Computed values

α-cristobalite SiO2(101), θ(F) = 4.9 nm⁻², ligand transfer F* + SnCl2 → Cl* + SnFCl, which hands Cl to a top Si atom (originally bonded to 3 O and 1 F), 1.63 nm² supercell by r2SCAN+rVV10 (remark: not checked against measurements) => adsorption energy before reaction (negative if bound) -0.55 eV, reaction energy (from the separated reactants to the separated products) 0.78 eV, reaction energy (from the separated reactants to the adsorbed products, before desorption) 0.22 eV, desorption energy of the gaseous product 0.56 eV